When YAlO3 (yttrium orthoaluminate) (P2_1/m) is calculated with DFT-PBEsol, the static dielectric constant is 9.0. In the lab, YAlO3 (orthorhombic, Pnma) shows a static permittivity of 16 (at 1 MHz). When AgSbF6 (R-3) (at 6 GPa) is calculated with DFT-PBEsol, the static dielectric constant is 5.7.